{"compound": "bare (0001)-oriented ruthenium surface", "system": "Se atom (bonded to 2 H, and to Ru of the surface) of intact adsorbed H2Se, surface concentration Γ = 0.99 nm⁻²", "method": "PBEsol ΔSCF on r2SCAN+rVV10 geometries", "remark": "its lab check passed, but had no case like this; its calibration, in a metal, may not carry over; at best metastable, as a reacted form is lower", "core-level Se 3d5/2 binding energy (from the Fermi level, calibrated to one measured line) [eV]": 55.74}
{"compound": "bare CoSi2(111) slab whose topmost trilayer is Si–Co–Si", "system": "Se atom (in HSe; bonded to H, and to Si and Co of the surface) of reacted H2Se (split into HSe (on Co and Si) and H (on Co)), surface concentration Γ = 0.91 nm⁻²", "method": "RPBE ΔSCF on r2SCAN+rVV10 geometries", "remark": "its lab check passed, but had no case like this; its calibration, in a metal, may not carry over; other products may be lower", "core-level Se 3d5/2 binding energy (from the Fermi level, calibrated to one measured line) [eV]": 54.81}
{"compound": "bare (110)-oriented molybdenum surface", "system": "Se atom (bonded to 4 Mo of the surface) of reacted H2Se (split into Se (on Mo) and 2 × H (on Mo)), surface concentration Γ = 0.89 nm⁻²", "method": "PBEsol ΔSCF on r2SCAN+rVV10 geometries", "remark": "its lab check passed, but had no case like this; its calibration, in a metal, may not carry over; other products may be lower", "core-level Se 3d5/2 binding energy (from the Fermi level, calibrated to one measured line) [eV]": 54.04}
{"compound": "clean (0001) face of Al2O3 in the alpha phase", "system": "Se atom (in HSe; bonded to H, and to Al of the surface) of reacted H2Se (split into HSe (on Al) and H (on O)), surface concentration Γ = 0.73 nm⁻²", "method": "PBEsol ΔSCF on r2SCAN+rVV10 geometries", "remark": "its lab check passed, but had no case like this; its calibration, in a metal, may not carry over; other products may be lower", "core-level Se 3d5/2 binding energy (from the vacuum level of the adsorbate-free surface, calibrated to one measured line) [eV]": 59.25}
{"compound": "bare (111)-oriented rhodium surface", "system": "Se atom (bonded to 3 Rh of the surface) of reacted H2Se (split into Se (on Rh) and 2 × H (on Rh)), surface concentration Γ = 1.01 nm⁻²", "method": "PBEsol ΔSCF on r2SCAN+rVV10 geometries", "remark": "its lab check passed, but had no case like this; its calibration, in a metal, may not carry over; other products may be lower", "core-level Se 3d5/2 binding energy (from the Fermi level, calibrated to one measured line) [eV]": 53.98}